compound & space group & system & functional & result \\
\hline
TaNbTiN$_3$ & Amm2 & - & r2SCAN & E$_{form}$ -1.40 eV per atom \\
GaAl$_3$PAs$_3$ & Pmm2 & - & LDA & calculated band gap 1.27 eV \\
CdHgZn$_2$Se$_4$ & Cm & under uniaxial strain of -1% in the [100] direction & HSE06 & volume per atom 26.0 Å3/atom \\
MgCd$_5$S$_6$ & P3m1 & - & PBEsol & calculated lowest direct band-gap energy E$_{dir}$ 1.287 eV \\